Calculated properties

The reaction O-SiH2(NEt2)* + H2O2 → O-SiH2(OOH)* + HNEt2 (co-reactant's ligand exchange; following O-H* + SiH2(NEt2)2 → O-SiH2(NEt2)* + HNEt2; the grafted Si is bonded to one O of the surface) on α-cristobalite SiO2(101) with a single-silanol density of 4.9 nm⁻² (simulation cell of area 1.63 nm²) was studied in transition-state theory on HSE06-D3(BJ)//r²SCAN+rVV10 with a ωB97M-V cluster correction (remark: r2SCAN+rVV10 missed its lab check on barriers; other bonds change too), where its log_10 k(300 °C) for barrier crossing by the adsorbed reactant (k in s⁻¹) equals 8.9 and its log_10 k(400 °C) for barrier crossing by the adsorbed reactant (k in s⁻¹) equals 9.4.
The reaction AsH2C(CH3)3(g) → AsHC(CH3)3* + H* (dissociative adsorption) at the two atoms of one dimer (bare As and bare As) on bare GaAs(001)-β2(2×4) (upper dimer, 2.55 nm² supercell) was studied in transition-state theory on rev-vdW-DF2//r²SCAN+rVV10 (remark: r2SCAN+rVV10 missed its lab check on barriers; a higher saddle may lie on the way; the adsorbed state is at another site), where its base-10 logarithm of the rate constant (s⁻¹) at 400 °C, with the adsorbed state as the initial state equals -3.7, its base-10 logarithm of the rate constant (s⁻¹) at 550 °C, with the adsorbed state as the initial state equals -0.5 and its base-10 logarithm of the rate constant (s⁻¹) at 700 °C, with the adsorbed state as the initial state equals 1.7.
Within transition-state theory on r²SCAN+rVV10, the reaction H2O → OH* + H* (dissociative adsorption) on Cu(110) clean surface (surface supercell of 1.08 nm²) (remark: this method missed its lab check on barriers) is found to have a base-10 logarithm of the rate constant (s⁻¹) at 300 °C, with the adsorbed state as the initial state of 7.4 and a base-10 logarithm of the rate constant (s⁻¹) at 400 °C, with the adsorbed state as the initial state of 8.1.
Within transition-state theory on r²SCAN+rVV10, the reaction B(C2H5)3(g) + NH2* → NH(B(C2H5)2)* + C2H6(g) (exchange with a surface group; the two bonds swap partners) at a surface Ga atom on H-terminated GaN(0001) apart from the reaction site (θ_H = 0.75 ML, neighbouring Ga site occupied by H, cell area 1.05 nm²) (remark: not checked against measurements; the surface rearranged as it relaxed) is found to have a log10 of the rate constant in s⁻¹ from an intermediate at 700 °C of 6.1, a log10 of the rate constant in s⁻¹ from an intermediate at 900 °C of 7.4 and a log10 of the rate constant in s⁻¹ from an intermediate at 1100 °C of 8.4.